reaction of TiI₄ with SiH₄ to form Ti(SiH₃)I₃ and HI in the gas phase
functional: ωB97X-D3(BJ)
reaction entropy change ΔS at 298 K and a pressure of 1 bar: 25.3 J/(mol K)
zero-point energy correction to the reaction enthalpy: -4.6 kJ/mol

AlMe3 adsorbed on bare β-Si3N4(0001), molecularly adsorbed at 0.67 per nm²
functional: r2SCAN+rVV10
remark: not checked against measurements; counts from the monomer, though the vapour can be largely dimers; the surface is metastable, as it has a lower form; at best metastable, as a reacted form is lower in r2SCAN+rVV10
E_ad (negative values indicate attraction to the surface): -2.98 eV